Simulation summary

tetragonal NaPrS<sub>2</sub> (No. 123) by r2SCAN+rVV10 → density 3.96 g cm⁻³, signed distance to the hull of all other phases (positive above) 80 meV atom⁻¹
cubic TaZn<sub>3</sub> (No. 221), spin-orbit: if heavy by the bands' velocities (r2SCAN, with PBEsol's spin-orbit correction) → plasma frequency (r2SCAN, with any SOC correction) 4.74 eV
orthorhombic V<sub>2</sub>Mn<sub>5</sub>Co<sub>2</sub>Ga<sub>3</sub> (No. 71), (001) face by r2SCAN → surface energy per unit area 1.83 J/m2
monoclinic Pb<sub>2</sub>Te<sub>7</sub>O<sub>16</sub> (No. 5), (20-1) face by r2SCAN → surface energy per unit area 0.21 J/m2
monoclinic RbNi<sub>2</sub>CoO<sub>6</sub> (No. 12), (001) face, without spin polarization by r2SCAN+U → IP 3.23 eV
TiVSi4 (F222), wavelength: 250, thickness: 10 by PBEsol → plasma energy (minimum over polarisation directions) 3.68 eV, ratio of the two largest principal plasma energies (smaller/larger) 0.96, R(250 nm) 58 %, negative of the ratio of the real to the imaginary part of the permittivity at 250 nm 0.07, CIE L* 76, a* 1
tetragonal VMnCo<sub>4</sub>Ge<sub>2</sub> (No. 141) by r2SCAN → bulk modulus 209 GPa
triclinic Li<sub>2</sub>Cd<sub>3</sub>GeTe<sub>4</sub>S<sub>2</sub> (No. 1), (001) face by r2SCAN → surface energy per unit area 0.27 J/m2
hexagonal Mo<sub>3</sub>N<sub>4</sub> (No. 176) by r2SCAN → rigidity modulus 115 GPa, Young's modulus (Y) 294 GPa
hexagonal Hf<sub>2</sub>BeGeTe (No. 187), element: Ge by r2SCAN+rVV10, harmonic → square root of the one-axis MSD of germanium atoms at 298 K from vdW-corrected r²SCAN 0.065 Å
orthorhombic MgWO<sub>4</sub> (magnesium tungstate) (No. 65) by r2SCAN → calculated minimum vertical gap between the valence and conduction bands 1.64 eV [lab value: MgWO4 (wolframite, P2/c): band gap = 4.06 eV (direct, optical absorption)]
tetragonal CaNd<sub>2</sub>Te<sub>8</sub>Se<sub>2</sub> (No. 115) by r2SCAN+D3 → formation energy from the elements -1.07 eV atom⁻¹